{"formula": "amorphous SiO2 with 4.1 OH per nm²", "case": "reaction O-H* + Si(nPr)Cl3 → O-Si(nPr)Cl2* + HCl (Si(nPr)Cl3 = trichloro(propyl)silane), 1.45 nm² cell", "xc": "r²SCAN+rVV10", "remark": "one patch of a glass that a learned potential made; the slab has a lower form", "d(Si–O) of the new bond in the product [angstrom]": 1.62}